DFT results

| Compound | Space group | Method | Result |
|---|---|---|---|
| Ra2PuSnO6 | Fm-3m | r²SCAN+U | mean atoms-in-molecules (AIM) basin volume for Ra 25.8 Å^3; mean atoms-in-molecules (AIM) basin volume for Pu 15.4 Å^3; mean atoms-in-molecules (AIM) basin volume for Sn 9.9 Å^3; mean atoms-in-molecules (AIM) basin volume for O 13.9 Å^3 |
| MnPd6Sn | P4/mmm | r2SCAN | mean atoms-in-molecules (AIM) basin volume for Mn 11.1 Å^3; mean atoms-in-molecules (AIM) basin volume for Pd 16.2 Å^3; mean atoms-in-molecules (AIM) basin volume for Sn 15.2 Å^3 |
| CaNi3PdB | P6/mmm | r2SCAN | ħω_p (intraband, unscreened) 3.60 eV; lowest of the three principal unscreened plasma energies 3.41 eV; ħω of the lowest plasmon 8.61 eV; localized surface plasmon resonance quality factor −ε_1/ε_2 at 633 nm 0.17; solar absorptivity of the opaque material 41 %; daylight transmittance of a 10 nm film 27 % |
| Ca3ZnMnO6 | R-3c | r²SCAN+U | ΔH_f -2.69 eV atom⁻¹ |
| KZnVCl6 | C2/c | HSE06 | theoretical energy band gap 3.02 eV |
| AgAs3S5 | C2/m | r2SCAN | mean atoms-in-molecules (AIM) basin volume for Ag 19.7 Å^3; mean atoms-in-molecules (AIM) basin volume for As 17.5 Å^3; mean atoms-in-molecules (AIM) basin volume for S 23.7 Å^3 |
| CaAl2Si2O8 (CAS2) | P-3c1 | r²SCAN + spin-orbit coupling | valence-band spin splitting Δ_v 0.00 meV; linear spin-splitting coefficient for holes 0.00 eV Å; energy separation of the spin-split conduction bands 0.00 meV; conduction-band spin-splitting coefficient α 0.00 eV Å |
| Ti2Fe2IrPtAl2 | P-4m2 | r2SCAN | occupation n_5d per Pt atom 8.9; DOS-weighted average of E − E_F over occupied Pt 5d states -4.71 eV; occupation n_3p per Al atom 2.5; DOS-weighted average of E − E_F over occupied Al 3p states -3.81 eV |
| Rb3ZnH5 | I4/mcm | r²SCAN + spin-orbit coupling | valence-band spin splitting Δ_v 0.00 meV; linear spin-splitting coefficient for holes 0.00 eV Å; energy separation of the spin-split conduction bands 0.00 meV; conduction-band spin-splitting coefficient α 0.00 eV Å |
| Ca3MoN4 | Pmn21 | r2SCAN | principal component of the electric field gradient at the molybdenum site 11.3 ×10²¹ V/m²; electric field gradient asymmetry η at the molybdenum nucleus 0.24; absolute value of the nuclear quadrupole coupling constant of molybdenum 6.00 MHz; highest pure quadrupole resonance frequency of molybdenum 1.78 MHz |
| LaInOSe2 | Aem2 | r²SCAN shifted to the HSE06 gap | n_∞ 2.65; optical permittivity ε_opt 7.04; optical constant n at 589 nm 2.98; long-wavelength birefringence 0.163; optical anisotropy Δn (589 nm) 0.156; direct-transition absorption onset at α = 1 × 10⁴ cm⁻¹ 2.10 eV |
| Ag2Zn(CO3)2 | R-3 | r2SCAN | mean atoms-in-molecules (AIM) basin volume for Ag 17.0 Å^3; mean atoms-in-molecules (AIM) basin volume for Zn 8.6 Å^3; mean atoms-in-molecules (AIM) basin volume for C 3.1 Å^3; mean atoms-in-molecules (AIM) basin volume for O 12.2 Å^3 |